First-principles data

compound & case & method & remark & result \\
\hline
bare hexagonal La2O3(0001) & surface O atom (bonded to 4 La; 0.8 Å below the adsorbate-free surface's top heavy atom) beside intact adsorbed acetic acid, coverage 0.83 per nm² & r2SCAN ΔSCF on r2SCAN+rVV10 geometries & its lab check passed, but had no case like this; the substrate's O line converged slowly; at best metastable, as a reacted form is lower; a little less sure, as it converged slowly & oxygen 1s core-electron binding energy shift (ΔCEBE) from the same level in the substrate -0.09 eV; ΔBE_final(O 1s) vs. substrate peak 0.16 eV \\
amorphous oxide with a metal composition of In:Ga:Zn = 1:3:6 & O atom (of a hydroxyl; neighbours Ga at 1.89 Å (which has 4 O), Zn at 2.14 Å (5 O), In at 2.27 Å (5 O); H at 1.005 and 2.28 Å; 1.0 Å from the defect) at two interstitial H from a split H2 (charge 0; as one H on metal and a hydroxyl; the metals nearest to either H are Zn at 1.7 Å, Zn at 1.8 Å, Ga at 2.3 Å, Zn at 2.5 Å and In at 2.7 Å) & r2SCAN ΔSCF & a learned potential made the glass & O 1s core-level shift (CLS) from the mean O binding energy in the pristine film 1.79 eV \\
amorphous gallium zinc oxide with an atomic Ga:Zn ratio of 1:2 & O atom (neighbours Ga at 1.88 Å (which has 4 O), Zn at 1.90 Å (3 O), Zn at 1.94 Å (4 O), Zn at 2.31 Å (5 O); 2.48 Å from the defect) at an O vacancy holding one H (charge +1; as H on metal; the missing O was bonded to 1 Ga and 2 Zn; nearest metals Ga at 1.7 Å, Zn at 2.0 Å, Zn at 2.1 Å, Ga at 3.0 Å and Zn at 3.4 Å) & HSE06 ΔSCF on r2SCAN geometries & not checked against measurements; a learned potential made the glass; without the cell's charged background, about 0.2 eV higher per unit of positive charge & O 1s core-level shift (CLS) from the mean O binding energy in the pristine film 0.32 eV \\
Al$_{2}$O$_{3}$ on (001) germanium & O atom (bonded to 2 Al at 1.82 to 1.88 Å and 1 Ge at 1.86 Å; 2.0 Å from the defect's centre; 1.7 Å into the amorphous Al2O3 from the interface) at a Ge dangling bond (backed by three Ge) with added F (charge 0; 0.1 Å into the amorphous Al2O3 from the interface) in a stack & HSE06 ΔSCF & atoms' shifts narrowly missed their lab check; one small model of the interface; includes a wider rearrangement of the stack & O 1s BE shift (reference: mean peak position inside the amorphous Al$_{2}$O$_{3}$, defect absent) -0.11 eV \\